First-principles data

| Crystal | Space group | Case | Method | Remark | Result |
|---|---|---|---|---|---|
| TiTaS2 (1 0 0) | Imm2, #44 | 8.2 Å thick film | GGA-PBEsol | - | electronic density of states near the Fermi level (within about 0.2 eV) 0.811 states/eV per atom |
| TaMoCN | P3m1 | (11-20) surface, 7.3 Å film | GGA-PBE | - | electronic density of states near the Fermi level (within about 0.2 eV) 0.410 states/eV per atom |
| Nb2MoCN2 | P-6m2 | (11-20) surface, 8.9 Å film | GGA-PBE | - | electronic density of states near the Fermi level (within about 0.2 eV) 0.491 states/eV per atom |
| NiFe | R-3m | (10-10) surface, 4.3 Å film | LDA | - | electronic density of states near the Fermi level (within about 0.2 eV) 1.139 states/eV per atom; spin polarization near EF -70.18 %; largest local magnetic moment (spin contribution) 2.936 Bohr magnetons |
| ZrSeTe | P3m1, #156 | - | LDA (VWN) | - | electronic density of states near the Fermi level (within about 0.2 eV) 0.271 states/eV per atom; avg. Fermi velocity vF 4.302 10⁵ m/s |
| ordered Sn0.75Si0.25 | P3m1, #156 | - | GGA-PBEsol | - | electronic density of states near the Fermi level (within about 0.2 eV) 0.098 states/eV per atom |
| Cu2HfP2 | P-3m1 | (0001) surface, 12.1 Å film | r²SCAN | - | electronic density of states near the Fermi level (within about 0.2 eV) 0.139 states/eV per atom |
| face-centered cubic gold (1 1 1) | - | 11.8 Å thick film | MS2 | - | electronic density of states near the Fermi level (within about 0.2 eV) 0.298 states/eV per atom |
| columbium (Nb) | Im-3m, #229 | (0 0 1) slab, 11.6 Å thick film | r²SCAN | - | electronic density of states near the Fermi level (within about 0.2 eV) 1.214 states/eV per atom |
| TiSnSSe3 | Pm, #6 | 2D sheet, 2-layer | LDA | - | electronic density of states near the Fermi level (within about 0.2 eV) 0.219 states/eV per atom |
| AgCuAl2 | P-6m2 | (11-20) surface, 4.3 Å film | GGA-PBE | doubtful | electronic density of states near the Fermi level (within about 0.2 eV) 0.490 states/eV per atom |
| rutile-type palladium difluoride (0 0 1) | - | 8.7 Å thick film | LDA | - | electronic density of states near the Fermi level (within about 0.2 eV) 0.831 states/eV per atom |
| In2Al2Se3Te3 | Pm, #6 | - | PBE+D4 | - | electronic density of states near the Fermi level (within about 0.2 eV) 0.098 states/eV per atom |
| FeCo2NiB2 | Fmm2 | (110) surface, 7.2 Å film | BLYP | - | electronic density of states near the Fermi level (within about 0.2 eV) 0.900 states/eV per atom; spin polarization near EF -51.82 %; largest local magnetic moment (spin contribution) 2.686 Bohr magnetons |
| VMn | Pm-3m | (110) surface, 8.0 Å film | LDA | doubtful | electronic density of states near the Fermi level (within about 0.2 eV) 1.063 states/eV per atom |
| Fe2P-type Pd2Ge (10-10) | - | 17.3 Å thick film | LDA | - | electronic density of states near the Fermi level (within about 0.2 eV) 0.261 states/eV per atom |
| AuFeTe2 | P-3m1 | (10-10) surface, 3.6 Å film | PW91 | doubtful | electronic density of states near the Fermi level (within about 0.2 eV) 1.543 states/eV per atom |
| rock-salt hafnium(IV) carbide | - | - | GGA-PBE | - | electronic density of states near the Fermi level (within about 0.2 eV) 0.132 states/eV per atom |
| Nb2Cr2CN (1 1 0) | P4mm, #99 | 8.6 Å thick film | GGA-PBEsol | - | electronic density of states near the Fermi level (within about 0.2 eV) 0.638 states/eV per atom |
| ordered Zr0.5Ti0.5Si2 (1 1 0) | C2/m, #12 | 3.5 Å thick film | GGA-PBE | - | electronic density of states near the Fermi level (within about 0.2 eV) 0.839 states/eV per atom |
| Ni3Sn4 (0 0 1) | C2/m, #12 | 5.0 Å thick film | LDA | - | electronic density of states near the Fermi level (within about 0.2 eV) 0.687 states/eV per atom |
| TaWS2Se2 | Pm, #6 | 2D sheet, 1 layer thick | r2SCAN+rVV10 | - | electronic density of states near the Fermi level (within about 0.2 eV) 0.451 states/eV per atom |
| PtTe | - | (10-10) slab, roughly 7 Å in thickness, outermost Te sites occupied by Se | GGA-PBE | - | electronic density of states near the Fermi level (within about 0.2 eV) 0.651 states/eV per atom |
| CoSn2 | I4/mcm | (101) surface, 10.2 Å film | GGA-PBE | - | electronic density of states near the Fermi level (within about 0.2 eV) 0.741 states/eV per atom |
| Ag2CuSb (1 0 0) | Pmn2_1, #31 | 9.2 Å thick film | PBE+D3(BJ) | - | electronic density of states near the Fermi level (within about 0.2 eV) 0.186 states/eV per atom |
| boron nitride (BN) | - | (110) slab, roughly 9 Å in thickness, outermost B sites occupied by Ga | GGA-PBE | - | electronic density of states near the Fermi level (within about 0.2 eV) 0.200 states/eV per atom |
| YAuGe (11-20) | P6_3mc, #186 | 6.7 Å thick film | GGA-PBE | - | electronic density of states near the Fermi level (within about 0.2 eV) 0.623 states/eV per atom |
| zinc monoxide (ZnO) | - | (10-10) slab, roughly 8 Å in thickness, outermost O sites occupied by Te | PBEsol+D3 | - | electronic density of states near the Fermi level (within about 0.2 eV) 0.163 states/eV per atom |
| ordered Hf0.5Zr0.5N | C2/m, #12 | - | revPBE | - | electronic density of states near the Fermi level (within about 0.2 eV) 0.312 states/eV per atom |
| LaScSb (1 0 0) | I4/mmm, #139 | 4.5 Å thick film | GGA-PBEsol | - | electronic density of states near the Fermi level (within about 0.2 eV) 1.842 states/eV per atom |
| CdNiSe2 | R3m, #160 | - | GGA-PBEsol | - | electronic density of states near the Fermi level (within about 0.2 eV) 0.878 states/eV per atom; avg. Fermi velocity vF 3.134 10⁵ m/s; spin polarization near EF -25.42 %; largest local magnetic moment (spin contribution) 0.569 Bohr magnetons |
| TiCrAlC | P-3m1, #164 | - | r²SCAN | - | electronic density of states near the Fermi level (within about 0.2 eV) 0.428 states/eV per atom |